{"formula": "β-Si3N4", "sg": "P63/m", "case": "O on N's site next to P on Si's site, charge -1, spin 1/2, on the N site with 3 Si at a mean 1.73 Å, about C1 symmetry, nucleus: Si with 4 N at 1.73 to 1.75 Å, 2.88 Å from the atom with the most spin", "xc": "HSE06", "remark": "this charge is never the stable one; the isotropic part lacks core polarization", "²⁹Si Fermi contact term [MHz]": -29.2, "b(²⁹Si) (A∥ = a + 2b) [MHz]": -2.09}
{"formula": "4H-SiC", "sg": "P63mc", "case": "Ti on Si's site next to a vacancy of Si, 4H polytype, charge -2, spin 1, on the hexagonal site of Si and the quasi-cubic site of Si, about Cs symmetry, nucleus: Si with 4 C at 1.84 to 1.90 Å, 3.7 Å from the atom with the most spin, mean of 2 alike", "xc": "r2SCAN on HSE06 geometries", "remark": "the isotropic part lacks core polarization", "²⁹Si Fermi contact term [MHz]": 11.1, "b(²⁹Si) (A∥ = a + 2b) [MHz]": -0.40}
{"formula": "silicon-I", "case": "substitutional Cd dopant, charge -1, spin 1/2, about Cs symmetry, nucleus: Si with 4 Si at 2.36 Å, 3.72 Å from the atom with the most spin, mean of 2 alike", "xc": "DD-PBE0 on HSE06 geometries", "remark": "sensitive to the k-mesh; the isotropic part lacks core polarization", "²⁹Si Fermi contact term [MHz]": -19.2, "b(²⁹Si) (A∥ = a + 2b) [MHz]": -4.66}
{"formula": "α-quartz SiO2", "sg": "P3221", "case": "interstitial N, charge -2, spin 1/2, about C1 symmetry, nucleus: Si with 4 O at 1.58 to 1.63 Å, 4.13 Å from the atom with the most spin", "xc": "HSE06", "remark": "this charge is never the stable one; the isotropic part lacks core polarization", "²⁹Si Fermi contact term [MHz]": 1.21, "b(²⁹Si) (A∥ = a + 2b) [MHz]": -0.14}
{"formula": "tetragonal HfSiO4 (hafnium silicate)", "sg": "I41/amd, #141", "case": "missing O atom, charge -1, spin 1/2, about Cs symmetry, nucleus: Si with 3 O at 1.69 Å, 2.91 Å from the atom with the most spin", "xc": "r2SCAN on HSE06 geometries", "remark": "this charge is never the stable one; the isotropic part lacks core polarization", "²⁹Si Fermi contact term [MHz]": -2.41, "b(²⁹Si) (A∥ = a + 2b) [MHz]": -8.21}
{"formula": "wurtzite gallium nitride", "sg": "P63mc, #186", "case": "missing Ga atom adjacent to substitutional Si on the Ga site, charge 0, spin 1, about C1 symmetry, nucleus: Si with 4 N at 1.70 to 1.80 Å, part of the defect, 5.15 Å from the atom with the most spin", "xc": "PBEsol on HSE06 geometries", "remark": "the ground state is unsure; the isotropic part lacks core polarization", "²⁹Si Fermi contact term [MHz]": 0.26, "b(²⁹Si) (A∥ = a + 2b) [MHz]": -0.12}